Calculated properties

compound & symmetry & theory & energy of formation [eV/atom] \\
\hline
FeSe3O9 & Cc & r2SCAN+U & -0.82 \\
C$_{5}$H$_{11}$GdO$_{8}$ & P2$_{1}$/m, #11 & r2SCAN+rVV10 & -1.13 \\
SrBi$_{2}$FeO$_{6}$ & R3, #146 & r2SCAN+U & -1.69 \\
NiFe(PO$_{4}$)$_{2}$ & P2$_{1}$/m, #11 & r2SCAN+U & -1.98 \\